[r²SCAN+D4] SbOCl in P21/m: formation energy = -1.29 eV per atom; vs experiment: SbOCl (P21/c): formation enthalpy -374 kJ/mol (298.15 K)
[r²SCAN] RbTlI2Br2 in I4mm, no. 107: formation energy = -0.99 eV per atom
[r²SCAN] MAX-phase Ti2GeC: formation energy = -0.89 eV per atom
[r²SCAN+rVV10] ZrGe2O6 in P-31m: formation energy = -2.51 eV per atom